We ran r2SCAN+rVV10 on layered boron nitride-type BN (0001) covered by Cu (111) (remark: this method failed its lab check) and found that its interface separation energy is 0.43 J/m², its interfacial work of adhesion (bounded above by 2γ of the metal) is 0.43 J/m² and its contact angle (CA) is 140 °. Measurements on Cu on BN (cubic) find a work of adhesion of 0.127 J/m² (polycrystal, liquid metal, high pressure high temperature contact, from solidified droplets, wetting angle).
We ran DFT-r2SCAN on amorphous SiO2/largely crystalline HfO2 with a layer of Sr-Y oxide containing 50% Sr and 50% Y (remark: a learned potential made the glass) and found that its Vt shift is -0.611 V, its added thickness is 2.542 angstrom and its E_form per cation w.r.t. crystalline oxide is -0.616 eV.
When the interface between a-Si0.7Sc0.3O1.85 and 4H-SiC is calculated with dielectric-dependent PBE0 (remark: a learned potential made the glass), the calculated electronic band gap of the insulating layer is 8.255 eV.
When Pm-3m LiTl(110) on Pnma Sb2S3(100) is calculated with r2SCAN+rVV10 with HSE06 band edges (remark: this method failed a lab check: a barrier's change between two metals on one substrate), the n-type Schottky barrier is 0.34 eV and the p-type Schottky barrier is 1.44 eV.
We ran r2SCAN+rVV10 with HSE06 band edges on I4/mmm Nd2O2Te(103) on P-4m2 AlInAs2(100) [zincblende (110)] (remark: 4f levels left out) and found that its valence band offset of Nd2O2Te with respect to AlInAs2 is -0.79 eV and its conduction band offset of Nd2O2Te with respect to AlInAs2 is -0.02 eV.
We ran r2SCAN+rVV10 on P4/mmm FePt(101) on Fm-3m K2Pt(111) (remark: this method failed a lab check: work of separation) and found that its work of separation per unit area is 1.65 J/m².
When PtS (101) grown on Si2CN4 (100) is calculated with r2SCAN+rVV10 with HSE06 band edges, the valence band offset of PtS with respect to Si2CN4 is 1.24 eV and the conduction band offset of PtS with respect to Si2CN4 is -2.96 eV.
We ran r2SCAN with HSE06's opening on amorphous SiO2/largely crystalline HfO2 with an oxide layer of Te, at 10.9×10¹⁴ cations/cm² (remark: a learned potential made the glass; this method failed its lab check) and found that its calculated band gap of the slab is 3.629 eV.
When Ta3Sn/BeTe (001) is calculated with r2SCAN with HSE06 band edges (remark: this method failed its lab check), the n-type Schottky barrier is 1.88 eV and the p-type Schottky barrier is 0.53 eV.
We ran DFT-r2SCAN on Pd5B2/InGaP2 (001) and found that its interface energy is 0.49 J/m².
We ran r2SCAN+rVV10 with HSE06 band edges on corundum-type In2O3 (11−20) covered by Ni (001) and found that its n-type Schottky barrier is -0.55 eV.
When Sn in place of Ge or Si at the interface of C49-TiSi2(010) on Si0.5Ge0.5(001) (1.62×10¹⁴ per cm²) is calculated with DFT-r2SCAN (remark: an idealized interface; this method failed its lab check), the energy change on moving the impurity from the main interface site to the Si site in the bulk of Si0.5Ge0.5 is 0.34 eV, the energy change on moving the impurity from the main interface site to the Ge site in the bulk of Si0.5Ge0.5 is 0.35 eV, the relative energy (Si-site substitution in the 6th Si0.5Ge0.5 atomic layer vs. main interfacial site) is 0.34 eV, the energy of the impurity replacing Si in the third atomic layer of Si0.5Ge0.5 with respect to the main interface site is 0.15 eV, the energy on the Si site in the first atomic layer of Si0.5Ge0.5 relative to the main interface site is 0.00 eV and the energy on the Ge site in the first atomic layer of Si0.5Ge0.5 relative to the main interface site is 0.02 eV.
When largely disordered Al3Be on amorphous ZrO2 with 4.5 O/nm² between them is calculated with r2SCAN with HSE06 band edges (remark: a learned potential made the glass; doubtful), the p-type Schottky barrier is 4.309 eV.
When Fd-3m ZrW2(111) on P-4m2 HgCdTe2(001) [zincblende (100)] is calculated with r2SCAN+rVV10 (remark: this method failed a lab check: work of separation), the work of separation per unit area is 2.36 J/m².
We ran a dielectric-dependent hybrid + spin-orbit coupling on β-Al0.5In0.5GaO3/β-Ga2O3 on β-Ga2O3(010) and found that its conduction band offset of β-Ga2O3 with respect to β-Al0.5In0.5GaO3 is 0.108 eV, its calculated bandgap of β-Al0.5In0.5GaO3 is 4.691 eV and its calculated bandgap of β-Ga2O3 is 5.041 eV.
We ran DFT-r2SCAN on V solute in Ir at 850 K and found that its Gibbs energy of GB segregation is -0.155 eV, its strongest segregation energy is -0.248 eV and its excess volume per solute atom is -1.457 Å³.
When the interface between a-Sn0.6Hf0.4O1.45N0.36 and GaN is calculated with r2SCAN with hybrid band edges (remark: a learned potential made the glass), the valence band offset of GaN with respect to Sn0.6Hf0.4O1.45N0.36 is -0.337 eV.
We ran r2SCAN with HSE06 band edges on a Nb3Fe gate electrode on a-ZrO2 (remark: a learned potential made the glass; doubtful) and found that its p-type Schottky barrier is 4.06 eV.
When La2Sn5/Si (001) is calculated with DFT-r2SCAN, the interface energy is 0.62 J/m².
When the Si0.46875Ge0.5Sn0.03125/Ge interface on Ge(001) is calculated with HSE06 + spin-orbit coupling, the conduction band offset of Ge with respect to Si0.46875Ge0.5Sn0.03125 is 0.249 eV, the valence band offset of Si0.46875Ge0.5Sn0.03125 with respect to Ge is -0.251 eV, the calculated bandgap of Si0.46875Ge0.5Sn0.03125 is 0.718 eV and the calculated bandgap of Ge is 0.716 eV.
We ran r2SCAN with HSE06 band edges on HfCo2/GaN (000-1) (remark: this method failed its lab check) and found that its n-type Schottky barrier is 1.07 eV and its p-type Schottky barrier is 2.09 eV.
When IrGa/AlGaN2 (0001) is calculated with DFT-r2SCAN, the interface energy is 1.40 J/m².
We ran r2SCAN+rVV10 on Sb (0001)/Mn5Ge3 (0001) and found that its work of separation per unit area is 1.28 J/m², its shortest film–substrate distance is 2.76 angstrom and its work function difference (Sb minus Mn5Ge3) is 0.30 eV.
When a crystalline Hf3ZrC4 gate electrode on a-Al2O3, with 2 interfacial O atoms per nm² is calculated with DFT-r2SCAN (remark: a learned potential made the glass), the work function of the metal surface exposed by separating the interface is 5.186 eV and the work of adhesion Wad for rigid separation is 2.572 J/m².